Computed values

According to DFT (PBEsol), Cs<sub>2</sub>AsF<sub>5</sub>(100) surface in I4mm (9.9 Å film) has a surface energy of 0.16 J/m².

At the r2SCAN meta-GGA level, MgRh<sub>2</sub>Al(110) surface in P4/mmm (6.4 Å film) shows a surface energy of 2.03 J/m².

At the HISS+SOC level, an ultrathin sheet of CaTlBr<sub>3</sub> in P2<sub>1</sub>/m (2 layers) (remark: doubtful) shows a mean electron mass of 1.18 electron masses.

According to PBEsol+DMFT, Cr at the Ge position (CrGe) in chalcopyrite CdGeAs<sub>2</sub> in I-42d (1 in 8) has a largest lasting moment of a d shell in the paramagnet of 2.728 μB and a largest instantaneous moment of a d shell of 3.110 μB.

According to HSE06 hybrid DFT, Rb<sub>2</sub>TeO<sub>2</sub>F<sub>4</sub>(101) surface in I4/m (10.2 Å film) has a surface energy of 0.10 J/m².

At the r2SCAN meta-GGA level, Zr<sub>2</sub>CoNi in P2<sub>1</sub>/m shows an energy of formation of -0.34 eV per atom.

At the MS-PBEl level, a film, in (001) orientation, of Ta<sub>2</sub>Rh<sub>2</sub>In (about 8 Å thick (on the ordered crystal's own axes), with V for the outermost Ta) shows a net moment of 0.99 μB per atom.

At the r2SCAN meta-GGA level, the neutral Cs self-interstitial (Cs<sub>i</sub>) in Cs<sub>2</sub>TiSb<sub>2</sub> in Ibam (30-atom cell) shows a net spin moment of the cell of 1 μB and a largest spin moment on one atom of 0.607 μB.